Simulation summary

Crystal; Case; Theory; Remark; Result
amorphous HfO2 with 6.7 OH per nm²; "H2O adsorbed on a full inhibitor layer of pyrrole (bound by pyrrole + OH* → C4H4N* + H2O; 3.3 per nm²), 1.19 nm² cell"; transition-state theory on rev-vdW-DF2//r2SCAN+rVV10; "r2SCAN+rVV10 missed its lab check on layers' densities and losses; one patch of a glass that a learned potential made"; "Arrhenius parameter Ea of molecular desorption at 250 °C 0.82 eV; log10 of the first-order rate constant for molecular desorption in s⁻¹ at 150 °C 6.6; log10 of the first-order rate constant for molecular desorption in s⁻¹ at 250 °C 8.5; log10 of the first-order rate constant for molecular desorption in s⁻¹ at 350 °C 9.8; log10 of the first-order rate constant for molecular desorption in s⁻¹ at 450 °C 10.6"
clean (110) facet of W; (diethylamino)trimethylsilane adsorbed, A = 1.13 nm² per cell; transition-state theory on r2SCAN+rVV10; -; "Arrhenius parameter Ea of molecular desorption at 250 °C 1.16 eV; log10 of the attempt frequency for molecular desorption in s⁻¹ at 250 °C 19.0; log10 of the first-order rate constant for molecular desorption in s⁻¹ at 150 °C 5.2; log10 of the first-order rate constant for molecular desorption in s⁻¹ at 250 °C 7.9; log10 of the first-order rate constant for molecular desorption in s⁻¹ at 350 °C 9.6; log10 of the first-order rate constant for molecular desorption in s⁻¹ at 450 °C 10.9"
a-SiO2 (4.1 OH/nm²); "bis(tert-butylimido)bis(dimethylamido)molybdenum adsorbed on a full inhibitor layer of trimethoxy(propyl)silane (bound by Si(nPr)(OMe)3 + H* → SiC5H13O2* + CH4O; 2.8 per nm²), less one molecule per cell,, A = 1.45 nm² per cell"; transition-state theory on rev-vdW-DF2//r2SCAN+rVV10; "not checked against measurements; one patch of a glass that a learned potential made; the slab has a lower form; with estimated vibrations"; "Arrhenius parameter Ea of molecular desorption at 250 °C 0.74 eV; log10 of the first-order rate constant for molecular desorption in s⁻¹ at 150 °C 10.9; log10 of the first-order rate constant for molecular desorption in s⁻¹ at 250 °C 12.6"
clean (110) facet of Mo; "bis(ethylbenzene)molybdenum adsorbed on a full inhibitor layer of (dimethylamino)trimethylsilane (bound by SiMe3(NMe2) → SiC5H14N* + ½ H2; 2.0 per nm²), less one molecule per cell,, A = 1.54 nm² per cell"; transition-state theory on rev-vdW-DF2//r2SCAN+rVV10; "not checked against measurements; a structure isn't fully relaxed; with estimated vibrations"; "Arrhenius parameter Ea of molecular desorption at 250 °C 3.05 eV; log10 of the first-order rate constant for molecular desorption in s⁻¹ at 150 °C -17.3; log10 of the first-order rate constant for molecular desorption in s⁻¹ at 250 °C -10.3; log10 of the first-order rate constant for molecular desorption in s⁻¹ at 350 °C -5.6"
bare Ru(0001); "bis(ethylcyclopentadienyl)ruthenium adsorbed on a full inhibitor layer of diethyl disulfide (bound by Et2S2 → 2 C2H5S*; 2.5 per nm²), less one molecule per cell,, 1.57 nm² cell"; transition-state theory on r2SCAN+rVV10; "not checked against measurements; with estimated vibrations"; "Arrhenius parameter Ea of molecular desorption at 250 °C 1.20 eV; log10 of the attempt frequency for molecular desorption in s⁻¹ at 250 °C 18.2; log10 of the first-order rate constant for molecular desorption in s⁻¹ at 150 °C 4.0; log10 of the first-order rate constant for molecular desorption in s⁻¹ at 250 °C 6.7; log10 of the first-order rate constant for molecular desorption in s⁻¹ at 350 °C 8.6"
clean (111) facet of Cu; "(cyclopentadienyl)tris(dimethylamido)hafnium adsorbed on a full inhibitor layer of ethanethiol (bound by EtSH → C2H5S* + ½ H2; 6.1 per nm²), less one molecule per cell,, A = 1.48 nm² per cell"; transition-state theory on r2SCAN+rVV10; "not checked against measurements; with estimated vibrations"; "Arrhenius parameter Ea of molecular desorption at 250 °C 0.67 eV; log10 of the attempt frequency for molecular desorption in s⁻¹ at 250 °C 19.1; log10 of the first-order rate constant for molecular desorption in s⁻¹ at 150 °C 11.1; log10 of the first-order rate constant for molecular desorption in s⁻¹ at 250 °C 12.7"
m-ZrO2(-111) hydroxylated with 4.5 bridging OH nm⁻²; (cyclopentadienyl)tris(dimethylamido)hafnium adsorbed, A = 1.33 nm² per cell; transition-state theory on r2SCAN+rVV10; "not checked against measurements; a lower, reacted state exists; includes a rearrangement of the surface"; "Arrhenius parameter Ea of molecular desorption at 250 °C 1.21 eV; log10 of the attempt frequency for molecular desorption in s⁻¹ at 250 °C 22.8; log10 of the first-order rate constant for molecular desorption in s⁻¹ at 150 °C 8.5; log10 of the first-order rate constant for molecular desorption in s⁻¹ at 250 °C 11.2; log10 of the first-order rate constant for molecular desorption in s⁻¹ at 350 °C 13.1"
non-crystalline Si3N4 with 4.3 surface NH2 and 4.3 surface NH per square nanometer; BCl3 adsorbed, A = 1.16 nm² per cell; transition-state theory on rev-vdW-DF2//r2SCAN+rVV10; "not checked against measurements; includes a surface proton's move; one patch of a glass that a learned potential made; the slab has a lower form"; "Arrhenius parameter Ea of molecular desorption at 250 °C 1.60 eV; log10 of the first-order rate constant for molecular desorption in s⁻¹ at 150 °C -1.6; log10 of the first-order rate constant for molecular desorption in s⁻¹ at 250 °C 2.0; log10 of the first-order rate constant for molecular desorption in s⁻¹ at 350 °C 4.5; log10 of the first-order rate constant for molecular desorption in s⁻¹ at 450 °C 6.2"
bare TiN(100) slab; "(benzene)(1,3-cyclohexadiene)ruthenium adsorbed on a full inhibitor layer of bis(dimethylamino)dimethylsilane (bound by SiMe2(NMe2)2 → SiC4H12N* + C2H6N*; 1.1 per nm²), A = 1.78 nm² per cell"; transition-state theory on r2SCAN+rVV10; "not checked against measurements; its electronic state is in doubt; with estimated vibrations"; "Arrhenius parameter Ea of molecular desorption at 250 °C 0.64 eV; log10 of the attempt frequency for molecular desorption in s⁻¹ at 250 °C 17.9; log10 of the first-order rate constant for molecular desorption in s⁻¹ at 150 °C 10.3; log10 of the first-order rate constant for molecular desorption in s⁻¹ at 250 °C 11.8; log10 of the first-order rate constant for molecular desorption in s⁻¹ at 350 °C 12.7"
a-TiO2 (4.1 OH/nm²); TiCl4 adsorbed, A = 1.46 nm² per cell; transition-state theory on r2SCAN+rVV10; "not checked against measurements; one patch of a glass that a learned potential made; the adsorbed molecule has a nearly broken bond"; "Arrhenius parameter Ea of molecular desorption at 250 °C 1.44 eV; log10 of the attempt frequency for molecular desorption in s⁻¹ at 250 °C 17.6; log10 of the first-order rate constant for molecular desorption in s⁻¹ at 150 °C 0.4; log10 of the first-order rate constant for molecular desorption in s⁻¹ at 250 °C 3.7; log10 of the first-order rate constant for molecular desorption in s⁻¹ at 350 °C 6.0; log10 of the first-order rate constant for molecular desorption in s⁻¹ at 450 °C 7.5"